{"formula": "ordered In0.6Ga0.4As0.4Sb0.6", "sg": "I-4m2, tetragonal", "xc": "DFT (PBEsol)", "softest optical mode frequency at q = 0 (negative if unstable) [cm^-1]": 31.28}
{"formula": "Eu2PBr", "sg": "R-3m", "xc": "r2SCAN meta-GGA", "density of states N(E) averaged over approximately E_F ± 0.4 eV [states/eV per atom]": 3.317, "spin polarisation in the vicinity of the Fermi level [%]": 98.86, "maximum local spin moment [Bohr magnetons]": 6.542}
{"formula": "CuBi3O6", "sg": "P2/m, monoclinic", "case": "neutral missing copper atom (v_Cu), 40-atom cell, μ_i = μ_i(pure element)", "xc": "DFT (PBEsol)", "formation energy [eV]": 2.79}
{"formula": "Al6C3N2", "sg": "R-3m", "case": "Mn substituting for Al (next to 1 C and 3 N), 1 in 24", "xc": "DFT-LDA", "remark": "doubtful: it includes the strain energy of another functional's geometry", "substitutional energy [eV]": 3.09}